Simulation summary

monoclinic Mo2Ho2C3 (space group C2/m) by DFT (r2SCAN) -> Ho 5d projected DOS at the Fermi level (states/eV per Ho atom) 0.20, Mo 4d projected DOS at the Fermi level (states/eV per Mo atom) 0.37, C 2p projected DOS at the Fermi level (states/eV per C atom) 0.082